Calculated properties

polar orthorhombic (Pca21) ZrO$_{2}$ with Sc on 6.25% of the cation sites and W on 3.12% of the cation sites, stress-free, one quasi-random Zr29Sc2WO64 cell by r²SCAN+rVV10 → mean Born charge of scandium 4.09 e, mean Born charge of zirconium 5.38 e, mean Born charge of tungsten 6.78 e, mean Born charge of oxygen -2.67 e